{"formula": "Ge4Si3", "sg": "Cm", "case": "C on the Ge site (site 6 of 8), 1 in 24", "xc": "SevenNet-l3i5 (machine-learned potential)", "substitutional energy [eV]": 1.84}
{"formula": "GeBrAt", "sg": "P3m1", "case": "Se on the At site, 1 in 9", "xc": "rVV10", "substitutional energy [eV]": 0.92}
{"formula": "AuAg3", "sg": "I4/mmm", "case": "Hg on the Au site, 1 in 8", "xc": "r²SCAN+SOC", "remark": "doubtful: it includes the strain energy of another functional's geometry", "substitutional energy [eV]": 0.07}
{"formula": "Tl2ZrBr6", "sg": "C2/m", "case": "Pb on the Tl site, 1 in 8", "xc": "DFT (PBEsol)", "substitutional energy [eV]": 1.25}
{"formula": "B1 TaC", "case": "Si on the C site, 1 in 27", "xc": "DFT (PBEsol)", "substitutional energy [eV]": 3.66}
{"formula": "Cu2Cr3SbS8", "sg": "R-3m", "case": "Fe on the Cu site, 1 in 4", "xc": "SevenNet-l3i5 (machine-learned potential)", "substitutional energy [eV]": 0.43}
{"formula": "Pt5NiAs", "sg": "Pmmm", "case": "Ge substituting for As, 1 in 4", "xc": "DFT (PBEsol)", "substitutional energy [eV]": -0.45}
{"formula": "ordered In1.5Al0.5Se3", "sg": "Cm", "case": "Sn on the In site (4-fold site), 1 in 12", "xc": "r²SCAN+D3(BJ)", "remark": "doubtful", "substitutional energy [eV]": 0.71}